Simulation summary

A C atom (in C10H12HfLaO3; bonded to H, 2 C and La; one of 10 alike) of the adsorbed product of the step Hf-O-H* + LaCp3 → Hf-O-La(C5H5)2* + CpH (earlier: HfCl4 binds at O-H and loses Cl as HCl, then H2O replaces the grafted group's Cl with OH, releasing HCl (three times)) on silanol-terminated SiO2 (α-cristobalite, (101) face) with 4.9 single ≡Si–OH sites per nm² (coverage 0.61 per nm²) was studied in HSE06 ΔSCF on r2SCAN+rVV10 geometries (remark: not checked against measurements; the product may have lower forms; less sure, as electrons probably drifted into a level that the hole pulls down), where its core-level C 1s binding-energy shift (relative to C bonded to H, 2 C and La in gaseous LaCp3) equals 0.11 eV.